When Ge4 Mo2 V3 Zr1 (space group No. 38) is calculated with DFT-r2SCAN, the transverse speed of sound in a polycrystal is 3.391 km/s and the elastic Debye temperature is 453.3 K. When a (001) slab of Co1 Rh1 (space group No. 141) (12.9 Å film) is calculated with BLYP, the net moment is 1.0 μB per atom. We ran DFT-r2SCAN on neutral O_i in Cu1 F3 (space group No. 182) (24-atom cell) and found that its largest shift of a host atom is 1.051 Å. When neutral Cu_S in Cu2 S1 Se1 Te1 Zr1 (space group No. 2) (24-atom cell, from the pure elements) is calculated with MACE-MPA-0 (machine-learned potential), the defect formation energy is 3.5 eV.